DFT results

1. ScYS3 (R3c): BLYP volume 24.1 Å³ per atom
2. Ti2AlRh (P4/mmm): r2SCAN volume 15.1 Å³ per atom
3. ScAgSe2 (P2/m): PET-OMat-S (machine-learned potential) volume 24.3 Å³ per atom
4. ordered Mg0.25Zn0.75ZrRh (I4mm): HSE06 volume 16.7 Å³ per atom
5. MgGa2GeN4 (I-42m), -1.5% axial strain in the [001] direction: BEEF-vdW volume 11.9 Å³ per atom
6. ScCo2NiC (P4/mmm): MS-PBEl volume 11.1 Å³ per atom
7. MgPdGa (I4mm): LDA volume 15.2 Å³ per atom
8. HfSn2S4Se2 (P-3m1): optB86b-vdW volume 23.8 Å³ per atom